Computed values

## an O vacancy in amorphous In-Ga oxide (In:Ga = 1:5), 180-atom sample no. 3
HSE06 results
remark: a learned potential made the glass; not checked against measurements; corrected for the glass's own relaxation
effective long-range hopping barrier with the deepest site as energy zero, charge +2: 1.81 eV

## CaCu2Si2 [I4/mmm]
RPBE results
remark: not checked against measurements
a-axis Drude plasma energy squared: 27.7 eV²
(ħω_p,c)²: 40.8 eV²

## free-standing (110)-cut membrane of rutile-structured TiO₂ (P42/mnm) comprising 2 cationic layers, without adsorbed species
one-shot HSE06 on r2SCAN+rVV10 orbitals and geometries results
remark: this method missed its lab check; the k-mesh can miss a band edge
average bulk-referenced IP of the two surfaces: 7.81 eV

## [Ru(H₂O)₆]³⁺(aq) + C₂H₃N(aq) ⇌ [Ru(C₂H₃N)(H₂O)₅]³⁺(aq) + H₂O, ligand, in any protonation state: acetonitrile
ωB97M-V/C-PCM//B3LYP-D4 with no outer waters results
remark: the same calculation in ωB97M-V/SMD missed its lab check
common logarithm of the equilibrium binding constant at 25 °C: 6.1

## dissociative ionization of gaseous OsO₂F₂ into OsO₂F + F⁺ + 2 e⁻ by electron impact
ωB97M-V//ωB97X-D3(BJ) results
remark: not checked against measurements
thermochemical threshold E_th(0 K): 20.79 eV

## otherwise H-terminated Si(001)-(2×1) with rebonded SB steps, reaction GeCl2(g) → GeCl2* (addition to dangling bonds; the Ge atom bridges the two sites) at the two atoms of the upper terrace's last dimer (bare Si and bare Si), slab model with a 4.73 nm² lateral cell
rev-vdW-DF2//r2SCAN+rVV10 results
remark: r2SCAN+rVV10 missed its lab check on barriers; a lower path may exist
activation barrier relative to the adsorbed state: 0.33 eV
TS energy vs. separated reactants: -0.96 eV
reverse barrier: 0.57 eV

## α-quartz O₂Si [P3₂21], point defect Fe_{Si}, spin-polarized, total moment 4 μB at charge state 0 and 5 μB at charge state -1, not the lowest-energy structure but a metastable one at charge state -1
r2SCAN results
total mass-weighted distortion ΔQ (0/-1): 2.81 amu^½ Å
largest atomic displacement between the 0 and -1 charge states: 0.28 Å

## the reaction Ir(C2H4)2(Cp)* → Ir(C2H4)(Cp)* + C2H4* on Ir(111)
r2SCAN+rVV10//rev-vdW-DF2 results
remark: the same calculation in rev-vdW-DF2 missed its lab check; only an estimate, as no saddle converged
E_a from the adsorbed reactant: 1.30 eV
energy of the activated complex relative to the reactant in the gas phase: -0.09 eV

## the gas-phase dissociative ionization e⁻ + AlMe(NCO) → Al(NCO) + CH3⁺ + 2 e⁻
r2SCAN-D4//ωB97X-D3(BJ) results
remark: not checked against measurements
thermochemical threshold E_th(0 K): 11.81 eV

## Ni(Me-amd)2 adsorbed on Al/Ni-terminated NiAl(110), Me-amd: N,N'-dimethylacetamidinate
rev-vdW-DF2 results
zero-point energy change on adsorption (ΔZPE): 0.07 eV
q_Bader(ads): -1.64 e
work-function difference between the surface with and without the adsorbate, one adsorbate per 1.64 nm²: -1.60 eV
top harmonic vibrational frequency of the adsorbed species: 3061 cm-1

## 4H-CSi, nearest-neighbor Nᵢ–F_{C} pair, 4H polytype, charge +1, spin 1/2, on the hexagonal site of C, about Cs symmetry, nucleus: Si with 3 C at 1.85 to 1.89 Å and 1 N at 1.86 Å, 1.86 Å from the atom with the most spin, mean of 2 alike
PBEsol on HSE06 geometries results
remark: a lower, rearranged state exists
net unpaired spin inside the atomic Voronoi polyhedron: 0.001 electrons

## α-AlF₃ (01-12) surface with one additional AlF₃ unit on it, reaction Al* + 3 F* + SiH4(g) → AlHF2(g) + SiH3F(g) at the added Al atom (originally bonded to 5 F), periodic surface cell, 1.92 nm² in area
rev-vdW-DF2//r2SCAN+rVV10 results
remark: r2SCAN+rVV10 missed its lab check on which materials etch
total reaction energy per atom removed: 3.27 eV

## wurtzite Al0.75Sc0.25N with Be on 4.17% of the cation sites and O on 4.17% of the anion sites, stress-free, one quasi-random Al34Sc12Be2N46O2 cell, lowest unconstrained path found for polarization reversal in 48 formula units
r2SCAN+rVV10 results
remark: not checked against measurements
energy barrier for polarization reversal: 65.4 meV per formula unit

## bare Cu(111) slab, inhibitor layer of benzenethiol (bound by PhSH → C6H5S* + ½ H2), 1.48 nm² of surface per supercell
RPBE//r2SCAN+rVV10 results
remark: r2SCAN+rVV10 missed its lab check on layers' densities and losses; the full layer is bonded otherwise than a lone molecule
full-layer coverage, until sites run out or further molecules gain over 1.2 eV less than the first: 4.7 molecules per nm²

## aqueous cleavage of the Si-H bond of Si(SiH3)(CH3)(OH)-H (a cluster model of silicon with carbon) by water, 3 additional explicit water molecules, pure water, associative mechanism
PBE0-D3(BJ)/SMD//B3LYP-D4 results
remark: this method missed its lab check; in ωB97M-V/SMD it lies below a neighboring minimum, so is no barrier from that side
first transition-state free energy with respect to infinitely separated reactants (silicon–oxygen bond formation and hydrogen transfer, 25 °C): 99.9 kJ mol⁻¹

## Nb [Im-3m], Mn migration by the vacancy mechanism, path: the lowest for long-range travel, on Nb's site, paired with a vacancy of Nb
RPBE results
remark: an unconfirmed saddle
E_m: 1.06 eV